Simulation summary

We ran AMSET without the carriers' screening of phonons (r²SCAN's bands fitted to HSE06's, with spin-orbit coupling) on Ba3Al2Sb4 (No. 15) (temperature: 900, bands: hse06, carriers: holes, doping: 19) and found that its mobility of holes at 900 K by AMSET is 13 cm²/(V s), its mobility of holes at 900 K by AMSET along the second-best axis is 8 cm²/(V s), its share of polar phonons in the pure crystal's scattering of holes at 900 K is 97 %, its rate at which polar phonons scatter holes in the pure crystal at 900 K is 250.2 per ps, its mobility with 10¹⁹ holes per cm³ at 900 K by AMSET is 12 cm²/(V s) and its conductivity with 10¹⁹ holes per cm³ at 900 K by AMSET is 20 S/cm.
When GeSi7C8 (No. 115) is calculated with HSE06, the computed band gap is 2.27 eV.